Calculated properties

When the reaction Si-O + NH3 → Si-NH2 + H-O of one molecule with one Si-O bond in a-SiO2 (at one 1.63 Å bond picked as typical, with the attacked Si bonded to 4 O, and the leaving O to 2 Si at an angle of 126° to the bond, in the product) is calculated with r2SCAN+rVV10 (remark: a learned potential made the glass), the d(Si–O) between the attacked and leaving atoms is 3.26 Å, the d(Si–N) between the attacked atom and the N from the molecule is 1.73 Å, the distance d(N–H) between the molecule's N and the H being transferred is 1.57 Å and the d(O_leaving–H_transferred) is 1.01 Å.